First-principles data

r2SCAN meta-GGA predicts that Re on Zr's site in ZrO2 in Pca21 has a distance from the Re atom to its nearest neighbour, O (charge -5) of 2.03 Å and a displacement of the Re atom from the lattice site (charge -5) of 0.97 Å.
DD-RSH-CAM gives Re_Si in tetragonal ZrSiO₄ in I4₁/amd, tetragonal a distance from the Re atom to its nearest neighbour, O (charge -5) of 1.95 Å and a displacement of the Re atom from the lattice site (charge -5) of 0.52 Å.